According to DFT-r2SCAN, carbon on the oxygen site in an amorphous HfO2/amorphous SiO2 stack between TiN(001) electrodes with 1.7 excess oxygen atoms per nm² (10.6 Å from the electrode's outer plane at interface 1 (with the amorphous HfO2) and 1.6 Å from the boundary between the oxides, in the amorphous HfO2, at a site bonded to 3 Hf, 8.6×10¹³ per cm²) (remark: one site in one model; includes a wider rearrangement of the stack; a lone defect's would differ; not checked against measurements) has a formation energy for an electron chemical potential equal to the electrode Fermi level, using graphite and gas-phase O2 molecules as references of 5.36 eV.

According to LAK, an O vacancy in an Mo(110)/monoclinic HfO2(010)/Mo(110) stack (interface 2, m-HfO2 side, 4.1 Å from the electrode's surface plane, site bonded to 4 Hf, 9.4×10¹³ /cm²) (remark: one site in one model; only metastable here; not checked against measurements) has a defect formation energy at the electrode Fermi level, referenced to O2 molecules of 6.44 eV, a scavenging energy for moving this site's O to an interstitial site inside the electrode (negative = favourable) of 5.82 eV and a ΔE(O: this site → nearer interface), negative if favorable of 1.50 eV.

According to LAK, single missing O atom in a stack of monoclinic HfO2(010) between two TiN(001) electrodes with 7.5 further O atoms per nm² (interface 1, m-HfO2 side, 7.1 Å from the electrode's surface plane, site bonded to 4 Hf, 9.4×10¹³ /cm²) (remark: one site in one model; only metastable here; a lone defect's would differ; not checked against measurements) has a defect formation energy at the electrode Fermi level, referenced to O2 molecules of 6.28 eV, an energy of O uptake by the electrode from this site onto an interior N site, the N relocating towards or into the interface (negative when downhill) of 5.70 eV, an energy cost of moving oxygen from this site into an existing nitrogen vacancy in the electrode (negative when favourable) of 1.09 eV and a ΔE(O: this site → nearer interface), negative if favorable of 4.03 eV.

At the DFT-PBEsol level, the Al site occupied by Hf in a stack of amorphous Al2O3 between two Mo(110) contacts with an extra 6.2 O per nm² (2.3 Å from the electrode's outer plane at interface 1, at a site bonded to 5 O, 8.9×10¹³ per cm²) (remark: one site in one model; not checked against measurements) shows a formation energy at the electrode's Fermi level (against hcp Hf and fcc Al) of -0.63 eV.